First-principles data

| formula | symmetry | case | theory | remark | result |
|---|---|---|---|---|---|
| aluminium | Fm3̄m, cubic | [110] compression with full transverse and shear relaxation | r²SCAN | past the first instability in r2SCAN | lateral strain in the [001] direction at 14% axial compression 5.4 %; lateral strain in the [001] direction at 16% axial compression 6.4 %; lateral strain in the [001] direction at 18% axial compression 7.8 %; lateral strain in the [001] direction at 20% axial compression 9.1 %; lateral strain in the [001] direction at 22% axial compression 9.8 %; lateral strain in the [001] direction at 24% axial compression 10.0 % |
| gaseous InMe(OMe) | - | name: methoxo(methyl)indium | binary-encounter-Bethe (BEB) theory on Hartree-Fock orbitals with an ωB97M-V threshold | not checked against measurements | electron-impact TICS at 50 eV 10.7 Å²; electron-impact TICS at 70 eV 11.5 Å²; electron-impact TICS at 100 eV 11.4 Å²; electron-impact TICS at 200 eV 9.36 Å²; electron-impact TICS at 500 eV 5.71 Å²; electron-impact TICS at 1000 eV 3.53 Å² |
| TiHCl(ads) → TiH(ads) + Cl(ads) on TiN(100) with mixed N/Ti termination | - | - | harmonic transition-state theory on rev-vdW-DF2 | this method missed its lab check on barriers | log10 k_fwd (s⁻¹) at 200 °C -4.0; log10 k_fwd (s⁻¹) at 300 °C -1.1; log10 k_fwd (s⁻¹) at 400 °C 1.0; log10(k_rev/s⁻¹) at 300 °C, per site at unit coverages 11.9 |
| indium gallium zinc oxide | P2/m, monoclinic | Si_Ga-V_Zn pair, Ga and Zn ordered in rows, charge 0, spin 1/2, about C1 symmetry, nucleus: O with 1 Ga at 1.89 Å and 1 Zn at 1.99 Å, with the most spin | HSE | this charge is never the stable one | spin-up minus spin-down p occupation in the atom's PAW sphere 0.688 electrons |
| clean W(110) | - | surface W atom (bonded to 10 W, and to Si of the adsorbate; level with the adsorbate-free surface's top heavy atom) beside reacted Si(OEt)4 (split into C6H15O3Si (on W) and C2H5O (on W)), surface concentration Γ = 0.88 nm⁻² | PBEsol ΔSCF on r2SCAN+rVV10 geometries | its lab check passed, but had no case like this; other products may be lower | tungsten 4f7/2 electron binding energy below the Fermi level after calibration against a single experimental peak 30.90 eV; W 4f7/2 BE shift from the substrate signal -0.49 eV |
| 3C-carborundum | F4̄3m, cubic | Sn_C center | HSE | - | double donor level (+2/+1) above Ev 0.49 eV; double donor level (+2/+1) below Ec 1.74 eV; donor level (+1/0) above Ev 0.93 eV; donor level (+1/0) below Ec 1.30 eV |
| a-In–Ga–Zn–O with cation ratio In:Ga:Zn = 10:1:1 | - | O atom (of a hydroxyl; neighbours Zn at 2.08 Å (which has 4 O), In at 2.18 Å (5 O), In at 2.35 Å (6 O); H at 0.985 Å; 0.99 Å from the defect) at interstitial H (charge +1; as a hydroxyl; nearest metals In at 2.5 Å, In at 2.7 Å, Zn at 2.7 Å, In at 2.9 Å and In at 3.1 Å) | r2SCAN with a full core hole | such values missed their lab check; a learned potential made the glass | oxygen K-edge absorption threshold shift ΔE relative to the same atom in the absence of the defect 2.32 eV; O K-edge XANES centroid shift (same atom, with defect minus without) 0.57 eV |
| hydroxylated m-ZrO₂(1̄11) surface (4.5 bridging OH/nm²) | - | reaction MoO2Br2 → MoO2Br* + Br*, lateral cell area: 1.33 nm² | optB88-vdW//r2SCAN+rVV10 | not checked against measurements | ΔE_rxn (separated reactants → adsorbed products) -2.32 eV |